Simulation summary

Calculations on the D019 Ti<sub>3</sub>Sn (0001) surface in P6<sub>3</sub>/mmc, hexagonal (7.0 Å film) with PBEsol yield a density of states within about 0.2 eV of the Fermi level of 1.991 states/eV per atom.
Calculations on the IrPt (10-11) surface in R-3m, rhombohedral (9.5 Å film) with optB88-vdW yield a density of states within about 0.2 eV of the Fermi level of 1.436 states/eV per atom.
With r2SCAN, we obtain for the (11-20) surface of rhombohedral manganese gold nitride (Mn2AuN) in R-3m (7.2 Å slab) a density of states within about 0.2 eV of the Fermi level of 0.516 states/eV per atom, a spin polarisation near the Fermi level of -18.78 % and a largest spin moment on one atom of 3.494 μB.
With r2SCAN, we obtain for the WTiSi<sub>2</sub>C<sub>4</sub> (11-20) surface in P3m1, trigonal (7.9 Å film) a density of states within about 0.2 eV of the Fermi level of 0.270 states/eV per atom.
With HSE06, we obtain for the MoCo<sub>2</sub> (10-10) surface in P6<sub>3</sub>/mmc, hexagonal (8.0 Å film) a density of states within about 0.2 eV of the Fermi level of 0.357 states/eV per atom, a spin polarisation near the Fermi level of -1.52 % and a largest spin moment on one atom of 2.234 μB.
With HSE06, we obtain for the Hf<sub>4</sub>TaN<sub>4</sub> (101) surface in I4/m, tetragonal (11.4 Å film) a density of states within about 0.2 eV of the Fermi level of 0.356 states/eV per atom.
With WC, we obtain for the (10-10) surface of Y3Pt2AgIn3 in P-62m (13.3 Å film) a density of states within about 0.2 eV of the Fermi level of 0.667 states/eV per atom.
With r2SCAN+D3(BJ)-ATM, we obtain for the (11-20) surface of V4InAlC2 in P-6m2 (4.4 Å film) a density of states within about 0.2 eV of the Fermi level of 0.406 states/eV per atom.
Calculations on the ZrCu<sub>3</sub> (0001) surface in P6<sub>3</sub>/mmc, hexagonal (10.4 Å film) with MS0 yield a density of states within about 0.2 eV of the Fermi level of 0.712 states/eV per atom.
In experiments on UPt3 (P63/mmc), the ordered moment is 0.02 μB (for U, neutron diffraction). Calculations on Ni3Sn-type UPt<sub>3</sub> with LDA yield a density of states within about 0.2 eV of the Fermi level of 1.883 states/eV per atom, a spin polarisation near the Fermi level of 66.38 % and a largest spin moment on one atom of 1.042 μB.
With r2SCAN, we obtain for the MnNi<sub>5</sub> (010) surface in Cmmm, orthorhombic (5.2 Å film) a density of states within about 0.2 eV of the Fermi level of 0.967 states/eV per atom, a spin polarisation near the Fermi level of -71.19 % and a largest spin moment on one atom of 3.605 μB.
Calculations on the SrNiIn<sub>4</sub> (110) surface in Cmcm, orthorhombic (12.9 Å film) with PBEsol yield a density of states within about 0.2 eV of the Fermi level of 0.456 states/eV per atom.
With LDA, we obtain for In2Te in Cmcm a density of states within about 0.2 eV of the Fermi level of 0.426 states/eV per atom.
With HSE06, we obtain for the Sc<sub>6</sub>PAs<sub>5</sub> (010) surface in C2/m, monoclinic (11.4 Å film) a density of states within about 0.2 eV of the Fermi level of 0.128 states/eV per atom.
Calculations on the Y<sub>6</sub>AlTe<sub>2</sub> (10-10) surface in P-62m, hexagonal (7.1 Å film) with r2SCAN yield a density of states within about 0.2 eV of the Fermi level of 1.097 states/eV per atom.
Calculations on Co<sub>3</sub>CuAl<sub>4</sub> in P2/m, monoclinic with HSE06 yield a density of states within about 0.2 eV of the Fermi level of 0.279 states/eV per atom.
With r2SCAN, we obtain for the rock-salt scandium monoarsenide (001) surface (10.8 Å film) a density of states within about 0.2 eV of the Fermi level of 0.079 states/eV per atom.
With r2SCAN, we obtain for a thin film exposing the (001) face of Sc<sub>2</sub>NiAl<sub>4</sub>Si<sub>2</sub> (about 9 Å thick (on the ordered crystal's own axes), with Hf for the outermost Sc) a density of states within about 0.2 eV of the Fermi level of 0.447 states/eV per atom.
Calculations on the Nb<sub>8</sub>Au (110) surface in I4/mmm, tetragonal (20.5 Å film) with PBEsol yield a density of states within about 0.2 eV of the Fermi level of 1.018 states/eV per atom.
Calculations on the HfPdCu (110) surface in P4/mmm, tetragonal (7.1 Å film) with r2SCAN+SOC yield a density of states within about 0.2 eV of the Fermi level of 0.608 states/eV per atom.
Calculations on the BaLa<sub>8</sub>Ir<sub>4</sub> (110) surface in C2/m, monoclinic (12.3 Å film) with r2SCAN yield a density of states within about 0.2 eV of the Fermi level of 0.825 states/eV per atom.
Calculations on the (110) surface of TiAu2Zn2 in Cmcm (8.2 Å film) with LDA yield a density of states within about 0.2 eV of the Fermi level of 0.735 states/eV per atom.
Calculations on a thin film exposing the (101) face of CaY<sub>4</sub>Pt<sub>5</sub> (about 10 Å thick ({510} on the underlying cubic axes), with Ni for the outermost Pt) with BLYP yield a density of states within about 0.2 eV of the Fermi level of 0.594 states/eV per atom.
With LDA+SOC, we obtain for a thin film exposing the (0001) face of Pt<sub>3</sub>Zn<sub>2</sub> (about 11 Å thick ({111} on the underlying cubic axes), with Ir for the outermost Pt) a density of states within about 0.2 eV of the Fermi level of 0.749 states/eV per atom.